Calculated properties

With HSE06 hybrid DFT, we obtain for BiNbO4 (bismuth niobium oxide) in C2 (remark: doubtful: two programs disagree under PBEsol) a lattice parameter b of 5.667 Å.
Calculations on Sn2Si5Ge in Pm with HSE06 hybrid DFT yield a mean atomic volume of 23.7 Å³/atom.